Computed values

When orthorhombic ordered Sc0.25Al0.75N (Amm2, #38) is calculated with the study of doping limits (r²SCAN, against HSE06's band edges), the E_C − E_F at the n-type doping limit is -1.02 eV, the p-type doping limit relative to the valence band maximum is 0.95 eV and the larger of the doping-limit offsets E_C − E_lim(n) and E_lim(p) − E_V is 0.95 eV.
When orthorhombic NaGe2N3 (Cmc2_1, #36) is calculated with the study of doping limits (r²SCAN+rVV10, against HSE06's band edges), the E_C − E_F at the n-type doping limit is -0.28 eV and the p-type doping limit relative to the valence band maximum is 0.93 eV.
We ran the study of doping limits (r²SCAN, against HSE06's band edges) on monoclinic NaGaP (C2/m, #12) and found that its E_C − E_F at the n-type doping limit is 0.95 eV.
When CuZnAuSnS4 (I-4) is calculated with the study of doping limits (r²SCAN+rVV10, against HSE06's band edges), the E_C − E_F at the n-type doping limit is 0.58 eV and the p-type doping limit relative to the valence band maximum is 0.57 eV.
When orthorhombic calcium azide (Ca(N3)2) (Fddd, #70) is calculated with the study of doping limits (r²SCAN, against HSE06's band edges), the E_C − E_F at the n-type doping limit is -0.06 eV, the p-type doping limit relative to the valence band maximum is 2.87 eV and the larger of the doping-limit offsets E_C − E_lim(n) and E_lim(p) − E_V is 2.87 eV.
We ran the study of doping limits (r²SCAN+rVV10, against HSE06's band edges) on tetragonal Ga2SiSe (I-42d, #122) and found that its E_C − E_F at the n-type doping limit is 0.506 eV and its p-type doping limit relative to the valence band maximum is 0.32 eV.
We ran the study of doping limits (r²SCAN, against HSE06's band edges) on tetragonal CaSe3 (P-42_1m, #113) and found that its E_C − E_F at the n-type doping limit is 0.99 eV.
When SrCrO4 (I41/a) is calculated with the study of doping limits (r²SCAN, against HSE06's band edges), the E_C − E_F at the n-type doping limit is -0.64 eV, the p-type doping limit relative to the valence band maximum is 1.74 eV and the lesser of the p-type doping limit above E_V and the n-type doping limit below E_C is -0.64 eV.
When Sr2CdAs2 (Cmc21) is calculated with the study of doping limits (r²SCAN, against HSE06's band edges), the E_C − E_F at the n-type doping limit is -0.32 eV and the p-type doping limit relative to the valence band maximum is -0.09 eV.
When trigonal ordered Ga0.5Al0.5N (P3m1, #156) is calculated with the study of doping limits (r²SCAN, against HSE06's band edges), the E_C − E_F at the n-type doping limit is -0.47 eV, the p-type doping limit relative to the valence band maximum is 0.30 eV and the larger of the doping-limit offsets E_C − E_lim(n) and E_lim(p) − E_V is 0.30 eV.
When Hg2CdO2(SeO4) (P-1) is calculated with the study of doping limits (r²SCAN+rVV10, against HSE06's band edges), the E_C − E_F at the n-type doping limit is -0.29 eV, the p-type doping limit relative to the valence band maximum is 0.98 eV and the lesser of the p-type doping limit above E_V and the n-type doping limit below E_C is -0.29 eV.
We ran the study of doping limits (r²SCAN, against HSE06's band edges) on orthorhombic Cu2GeTeS2 (Cmc2_1, #36) and found that its E_C − E_F at the n-type doping limit is 0.24 eV, its p-type doping limit relative to the valence band maximum is -0.68 eV and its lesser of the p-type doping limit above E_V and the n-type doping limit below E_C is -0.68 eV.
When CuMgVO4 (Cmcm) is calculated with the study of doping limits (r²SCAN, against HSE06's band edges), the E_C − E_F at the n-type doping limit is 1.43 eV, the p-type doping limit relative to the valence band maximum is 0.17 eV and the lesser of the p-type doping limit above E_V and the n-type doping limit below E_C is 0.17 eV.
We ran the study of doping limits (r²SCAN, against HSE06's band edges) on trigonal Cs2Mg3SnP4 (P-3m1, #164) and found that its E_C − E_F at the n-type doping limit is -0.41 eV and its p-type doping limit relative to the valence band maximum is 0.48 eV.
When tetragonal AgAlSnSe4 (I-4, #82) is calculated with the study of doping limits (r²SCAN+rVV10, against HSE06's band edges), the E_C − E_F at the n-type doping limit is 0.705 eV and the p-type doping limit relative to the valence band maximum is 0.56 eV.
We ran the study of doping limits (r²SCAN, against HSE06's band edges) on monoclinic Cu2CdSnTeS3 (Cm, #8) and found that its E_C − E_F at the n-type doping limit is 0.15 eV and its p-type doping limit relative to the valence band maximum is 0.14 eV.
When orthorhombic BaSi2O2N2 (Pbcn, #60) is calculated with the study of doping limits (r²SCAN, against HSE06's band edges), the E_C − E_F at the n-type doping limit is 0.43 eV and the p-type doping limit relative to the valence band maximum is 1.34 eV.
When tetragonal ordered ZnSe0.2S0.8 (I-4m2, #119) is calculated with the study of doping limits (r²SCAN, against HSE06's band edges), the E_C − E_F at the n-type doping limit is 0.109 eV and the p-type doping limit relative to the valence band maximum is -0.33 eV.
We ran the study of doping limits (r²SCAN, against HSE06's band edges) on tetragonal In2SnTe (I-42d, #122) and found that its E_C − E_F at the n-type doping limit is -0.53 eV and its p-type doping limit relative to the valence band maximum is 0.11 eV.
When tetragonal copper(I) sulfide is calculated with the study of doping limits (r²SCAN, against HSE06's band edges), the E_C − E_F at the n-type doping limit is 0.63 eV and the p-type doping limit relative to the valence band maximum is -0.16 eV.
We ran the study of doping limits (r²SCAN, against HSE06's band edges) on rhombohedral CdIn4P4Se (R3m, #160) and found that its E_C − E_F at the n-type doping limit is -0.20 eV and its p-type doping limit relative to the valence band maximum is 0.48 eV.
When wurtzite magnesium telluride is calculated with the study of doping limits (r²SCAN, against HSE06's band edges), the E_C − E_F at the n-type doping limit is -0.06 eV and the p-type doping limit relative to the valence band maximum is 0.13 eV.
We ran the study of doping limits (r²SCAN, against HSE06's band edges) on Si2BP (I-42d) and found that its E_C − E_F at the n-type doping limit is -0.868 eV and its p-type doping limit relative to the valence band maximum is 0.12 eV.
When rhombohedral YInSe3 (R3m, #160) is calculated with the study of doping limits (r²SCAN+rVV10, against HSE06's band edges), the E_C − E_F at the n-type doping limit is -0.42 eV, the p-type doping limit relative to the valence band maximum is 0.38 eV and the lesser of the p-type doping limit above E_V and the n-type doping limit below E_C is -0.42 eV.